Calculated properties

r2SCAN+U run on triclinic Co8YCaBa2O14 (P1) finished: elastic constant (C24) = 0.1 GPa, elastic constant (C25) = -0.2 GPa, elastic constant (C26) = -0.9 GPa, elastic constant (C34) = -1.3 GPa, elastic constant (C35) = 0.6 GPa, elastic constant (C36) = 1.2 GPa
r2SCAN meta-GGA run on orthorhombic Pd5Sr4P5 (Cmcm) finished: mean Bader basin volume (Sr) = 17.8 Å³, mean Bader basin volume (Pd) = 21.2 Å³, mean Bader basin volume (P) = 21.4 Å³
r2SCAN meta-GGA run on tetragonal ZnRhY6 (I4/mmm) finished: plasma frequency = 1.99 eV, rms Fermi velocity = 2.39 ×10⁵ m/s, resistivity times mean free path = 31.6 ×10⁻¹⁶ Ω m², lowest plasma frequency = 1.95 eV, highest plasma frequency = 2.07 eV, resistivity times mean free path along best axis = 29.8 ×10⁻¹⁶ Ω m²
r2SCAN+rVV10 run on orthorhombic AcI2Br (Cmcm) finished: hole mass (along c) = 0.40 m_e, hole mass (along a) = 2.4 m_e, hole mass (along b) = 4.1 m_e